Calculated properties

CsCl-type RuAl(110) / O (7.9 atoms/nm²) / CsCl-type RuAl(110) stack, listed in order from bottom to top, close-packed rows aligned in plane
functional: RPBE
remark: the same calculation in r2SCAN missed its lab check; an idealized interface; the parted faces rebuild
work of separation at the weakest cut: 2.62 J m⁻²

Σ29 (520)[001] symmetric tilt grain boundary in bcc W
functional: GGA-PBEsol
remark: not checked against measurements
separation work: 5.49 J m⁻²

F-decorated interface (8.2 F/nm²) between the Al and Al2 terminations of θ-CuAl2(110), listed in order from bottom to top, close-packed rows aligned in plane
functional: GGA-PBEsol
remark: the same calculation in r2SCAN missed its lab check; an idealized interface
work of separation at the weakest cut: 0.76 J m⁻²

twin boundary with (314) boundary plane in MoSi2 (C11b structure)
functional: GGA-PBEsol
remark: not checked against measurements
separation work: 3.25 J m⁻²